First-principles data

| Crystal | System | Method | Remark | Approximate cobalt share of the summed partial densities of states at the Fermi energy [%] | Approximate aluminum share of the summed partial densities of states at the Fermi energy [%] |
|---|---|---|---|---|---|
| Co₃₅Al₆₅ as a non-crystalline solid | rapid quench from the liquid, moments initialised ferromagnetically | DFT (PBEsol) | a learned potential made the glass | 91 | 9 |